Simulation summary

compound, case, theory, remark, harm. freq. [cm-1]
α-cristobalite SiO₂(101) surface with 4.9 single silanol groups per nm², "band of the O-C stretch of CH3 bonded to O (mixed with the Hf-O stretch of O bonded to C and Hf; the highest in wavenumber of 3 such; one mode per cell) at the reacting site before the step O-Hf(OMe)3* → O-HfH(OMe)2* + H2C=O (earlier: Hf(OMe)4 monomer binds at O-H and loses OMe as MeOH), cell area 1.6 nm²", rev-vdW-DF2, such values missed their lab check in r2SCAN+rVV10, 1174